Computed values

| compound | symmetry | system | theory | remark | surface energy σ [J/m²] |
|---|---|---|---|---|---|
| MgCd3Si4As8 | P1 | (010) surface | r²SCAN | - | 0.5 |
| Ta8MoGa2Sn | C2/c | (001) surface | r²SCAN | - | 2.2 |
| CoRu3Sb9Te3 | R3, rhombohedral | (02-21) surface, no spin | r²SCAN | - | 0.8 |
| FeAlN2 | P-4m2 | (101) surface | r²SCAN | may be polar | 2.1 |
| Sc3SiS2 | Immm, orthorhombic | (130) surface | r²SCAN | - | 0.7 |
| Sr6Sn2NH | Fm-3m, cubic | (100) surface | r²SCAN | may be polar | 0.8 |
| Hf2C | R-3m, rhombohedral | (10-14) surface | r²SCAN+D4 | - | 2.1 |
| BeAlAsTe | P6_3mc, hexagonal | (11-20) surface | r²SCAN | - | 0.6 |
| Zr2OsPtSb2 | P-4m2, tetragonal | (101) surface | r²SCAN | may be polar | 1.7 |
| PtGa4 | Im-3m, cubic | (411) surface | r²SCAN | - | 0.1 |
| ZnAl5As6 | P31m, trigonal | (11-20) surface | r²SCAN | - | 0.7 |
| Fe3PdAs8 | P2/m, monoclinic | (001) surface | r²SCAN | - | 1.1 |
| Ba2Mn3GaGeAs3 | P1 | (001) surface | r²SCAN | - | 0.6 |
| (NO2)NbF6 | Cmmm, orthorhombic | (111) surface | r²SCAN+rVV10 | - | 0.2 |
| Cr3CoBe3B2 | P-62m | (0001) surface | GGA-PBEsol | - | 3.3 |
| YBi7Mo4O24 | P1, triclinic | (1-11) surface | r²SCAN | - | 0.6 |
| SrCd2As2 | P-3m1 | (01-12) surface | r²SCAN+rVV10 | - | 0.8 |
| YScZrB6 | P6mm, hexagonal | (0001) surface | r²SCAN | - | 2.8 |
| BiGeTe4 | P-3m1, trigonal | (0001) surface | r²SCAN | - | 0.1 |
| ZnPd3Se4 | P-43n, cubic | (111) surface | r²SCAN | - | 0.8 |
| TaWSi4 | P4/mmm, tetragonal | (111) surface | r²SCAN+rVV10 | - | 2.9 |
| Mg4Pd5Sn4 | P-43m, cubic | (111) surface, another cut | GGA-PBEsol | - | 1.0 |
| tetragonal PbTiO3 | P4mm | (102) surface | r²SCAN | - | 0.8 |
| ordered Cs2TeSe1.5S0.5 | P1, triclinic | (1-10) surface | r²SCAN+rVV10 | - | 0.3 |
| LiNiRhSb | P4/nmm, tetragonal | (100) surface, no spin | r²SCAN | - | 1.0 |
| AgAlSi2As4 | I-4, tetragonal | (103) surface | r²SCAN | may be polar | 0.7 |
| LiAlGe6 | P-1, triclinic | (010) surface | r²SCAN+rVV10 | may be polar | 1.1 |
| Pb4Sn2NbAsO13 | C2 | (101) surface | r²SCAN | - | 0.8 |
| TaCuSi | I4/mmm, tetragonal | (114) surface | r²SCAN | - | 1.8 |
| ordered Ba0.25Sr0.75WON2 | P1, triclinic | (010) surface | r²SCAN | - | 1.9 |
| chalcopyrite ZnSiAs2 | - | (100) surface | r²SCAN+rVV10 | - | 1.1 |
| Ca2Si5N8 | Cc, monoclinic | (001) surface | r²SCAN | may be polar | 2.2 |